First-principles data

Crystal & Symmetry & Case & Method & Displacement d_max of the most displaced host atom [Å] \\
\hline
NaSr₄B₃N₆ & Im3̄m, cubic & Srᵢ⁰, simulation box of 28 atoms & r²SCAN & 0.652 \\
TiPtS₂Se₂ & Pm, monoclinic & Liᵢ⁰, simulation box of 24 atoms & r²SCAN+rVV10 & 0.068 \\
Ir₇Pt & Fm3̄m, cubic & Oᵢ⁰, simulation box of 32 atoms & r²SCAN & 0.266 \\
TlCuBiCl6 & C2 & neutral O interstitial, 27-atom cell & r²SCAN & 1.502 \\
Sc6Sn2N & Fm-3m & neutral Sn interstitial, 36-atom cell & r²SCAN & 1.290 \\
Ca₅Sn₂Sb & I4/mcm, tetragonal & Nᵢ⁰, simulation box of 32 atoms & r²SCAN & 0.299 \\
HSbS2 & P-1 & neutral S vacancy (next to 1 Sb), 32-atom cell & r²SCAN+D3(BJ) & 0.425 \\
InAu₂Bi & Pm, monoclinic & Auᵢ⁰, simulation box of 24 atoms & r²SCAN & 0.993 \\